DFT results

Calculations on orthorhombic Cd2 Hg1 S3 in Cmc2_1 with PBEsol yield an E_form of -0.49 eV/atom.
With MACE-MPA-0 (machine-learned potential), we obtain for rhombohedral Al2 N1 P1 in R3m an E_form of -0.78 eV/atom.